Calculated properties

Zn(C<sub>2</sub>H<sub>5</sub>)<sub>2</sub> on C<sub>2</sub>H<sub>5</sub>-precovered Ru(0001) (4.9 C<sub>2</sub>H<sub>5</sub>/nm²) (lateral cell area: 1.02 nm²) was studied in rev-vdW-DF2 (remark: an adsorbed state may be short-lived; the layer has a lower arrangement that the search missed; the search may have missed a lower arrangement of the layer), where its d(Zn_ads–Ru_surf), shortest equals 2.58 angstrom, its d<sub>max</sub>(Zn-C) within the adsorbate equals 2.06 angstrom and its adsorbate C–C bond length equals 1.53 angstrom.